DFT results

According to DFT-r2SCAN, an Si-site Al substitution at the coincidence interface joining tetragonal WSi$_{2}$(110) to Si-terminated 3C-SiC(111) (solute coverage 1 atom per 0.71 nm², 4:9 coincidence cell, 0.2° rotation, SiC strained -1.7% and -2.5%) (remark: not checked against measurements; an idealized interface, with no sites tried inside the SiC) has an E$_{seg}$,FS (substitutional site in bulk WSi$_{2}$, solute on the WSi$_{2}$ fracture surface, negative if favourable) of -0.09 eV.

At the DFT-r2SCAN level, Ru substituting for W at the coincidence interface of tetragonal WSi$_{2}$(110) with N-terminated TiN(111) (solute coverage 1 atom per 0.71 nm², 4:9 coincidence cell, 0.2° rotation, TiN strained 1.2% and 0.4%) (remark: not checked against measurements; an idealized interface, with no sites tried inside the TiN; the fracture surfaces are metastable) shows an E$_{seg}$,FS (substitutional site in bulk WSi$_{2}$, solute on the WSi$_{2}$ fracture surface, negative if favourable) of -1.74 eV.